According to r²SCAN, MgMnCr4Se8 (F-43m) has a ⟨q_Bader⟩(Mg) of 1.65 e, a ⟨q_Bader⟩(Mn) of 1.15 e, a ⟨q_Bader⟩(Cr) of 1.29 e and a ⟨q_Bader⟩(Se) of -0.99 e.
At the r²SCAN level, Ba2Pt6SnP (C2/m) shows a modulus of rigidity (G) of 32.0 GPa, an E of 87.4 GPa, a Poisson ratio of 0.37, a mass density of 11.9 g/cm3, a bulk modulus under hydrostatic loading of 108 GPa and a universal anisotropy factor AU of 1.3.
According to r²SCAN, Mg2PdAl3 (P63/mmc) has a volume-normalised absorption cross-section of a small spherical particle in water over 400–700 nm of 11 μm²/μm³ and a volume-normalised absorption cross-section of a small spherical particle in water over 700–1350 nm of 3.4 μm²/μm³.
At the r2SCAN+U+rVV10 level, K2MoBr4Cl2 (C2/m) shows a main component Vzz of the EFG tensor at Cl of 10.3 ×10²¹ V/m², a η of the EFG at Cl of 0.61, a magnitude of the Cl quadrupole coupling constant of 20.4 MHz and a highest Cl NQR frequency of 10.8 MHz.